tetragonal Fe2Al (0 0 1) surface [I4_1/amd, tetragonal], 16.7 Å thin film | LDA | DOS near EF (about ±0.2 eV) 0.855 states/eV per atom | DOS spin polarization near EF -48.42 % | maximum local spin moment 2.280 μ_B
Y2ZnIn, (110)-cut slab, ~8 Å thick | PBEsol (remark: doubtful) | DOS near EF (about ±0.2 eV) 0.871 states/eV per atom